[DFT (r2SCAN)] Mg2Ru3In (Cmmm): energy of formation = 0.2 eV per atom
[hybrid DFT (HSE06)] chalcopyrite TlCuTe2 (remark: doubtful: it includes the strain energy of another functional's geometry): energy of formation = -0.2 eV per atom [experimental value: TlCuTe2 (phase not stated): formation enthalpy -72.6 kJ/mol (298 K, EMF)]
[DFT-PBEsol] SnCuLaS3 (P2_1/m): energy of formation = -1.1 eV per atom
[DFT (LDA)] ZnAl (I4_1/amd): energy of formation = 0.0 eV per atom
[DFT (r2SCAN)] RhTi3Hf2 (R-3m): energy of formation = -0.4 eV per atom
[hybrid DFT (HSE06)] CuBi2VO6 (C2/m) (remark: doubtful: a missing or small moment may come from starting with too little spin, or none): energy of formation = -1.3 eV per atom
[DFT (r2SCAN)] MoTiSSe3 (P3m1) (remark: doubtful: it includes the strain energy of another functional's geometry): energy of formation = -1.0 eV per atom
[DFT (LDA)] BiInTi6 (Pm-3): energy of formation = -0.2 eV per atom
[r2SCAN-L] Ni5Co (P4/mmm): energy of formation = 0.0 eV per atom
[WC] LiNaCs2Se2 (P-4m2): energy of formation = -1.3 eV per atom
[DFT-PBEsol] sodium yttrium sulfide (NaYS2) (R3m): energy of formation = -1.9 eV per atom
[DFT (LDA)] SnIrNiMn (Pmmm): energy of formation = 0.0 eV per atom